Ta8Ru3Zn (P4/mmm), at 8 GPa
functional: PET-OMat-S (machine-learned potential)
volume: 16 Å³ per atom

tetragonal TaPt6Sn (#123)
functional: HSE06 hybrid DFT
volume: 16 Å³ per atom

monoclinic Mg2ZrMoN4 (#10)
functional: r2SCAN meta-GGA
volume: 11 Å³ per atom

orthorhombic CeRu2BP (#63)
functional: HISS
volume: 15 Å³ per atom